r2SCAN+rVV10 gives PbSn3Se4 (space group Cmmm) a R at λ = 450 nm of 63 %, a R at λ = 550 nm of 62 %, a R at λ = 633 nm of 59 % and a R at λ = 650 nm of 58 %.
r2SCAN+U+rVV10 shifted to the HSE06 gap gives RbFeRuCl6 (space group C2) a calculated absorption onset relative to the band gap of 0.14 eV, an optical absorption edge at 10 μm⁻¹ (direct transitions only) of 3.26 eV, a 589 nm absorption coefficient due to k-conserving transitions of 0.00 per μm and a η_max of an ideal 0.5 μm thick solar cell (direct transitions only) of 12.0 %.
r2SCAN meta-GGA gives CaNiCu11 (space group C2/m) a mean atomic volume of 12.9 Å3/atom.
r2SCAN+rVV10 predicts that ordered RbTe0.5S0.5 (space group Pnma) has an electric field gradient Vzz at S of 16.4 ×10²¹ V/m², an EFG asymmetry (S) of 0.42, a magnitude of the S quadrupole coupling constant of 27.4 MHz and a frequency of the uppermost S NQR line of 14.1 MHz.
r2SCAN+rVV10 predicts that Na2BaAg2Sb2 (space group R-3m) has a mean Bader effective charge QB of Na of 0.80 e, a mean Bader effective charge QB of Ba of 1.33 e, a mean Bader effective charge QB of Ag of -0.35 e and a mean Bader effective charge QB of Sb of -1.11 e.
r2SCAN+rVV10 predicts that CaNi (space group P6_3/mmc) has a R at λ = 450 nm of 49 %, a R at λ = 550 nm of 42 %, a R at λ = 633 nm of 43 % and a R at λ = 650 nm of 45 %.
r2SCAN+rVV10 predicts that La4GeSe2S (space group Imma) has a magnitude of the S quadrupole coupling constant of 1.44 MHz and a frequency of the uppermost S NQR line of 0.761 MHz.
r2SCAN meta-GGA predicts that Th11Ru12C18 (space group I-43m) has a Fermi-level density of states g(EF) in the presence of SOC of 0.34 per eV per atom.
r2SCAN meta-GGA gives Li4TaN3 (space group Ibca) a shear modulus of elasticity of 66.5 GPa, a Young's modulus (Y) of 160 GPa, a ν of 0.20, a ρ of 5.00 g cm⁻³, a bulk modulus B of 89.3 GPa and an AU of 0.06.
r2SCAN+rVV10 predicts that Rb2HfS4 (space group Pbca) has an energy offset between the first and second valence bands of 0.00 eV.
r2SCAN meta-GGA gives NaBa3IrO6 (space group R-3c) an average spin moment per Ir atom including induced moments of 1.95 μ_B.
r2SCAN meta-GGA predicts that Cr6CoRh5 (space group Immm) has a net spin moment of 0.00 μB per atom.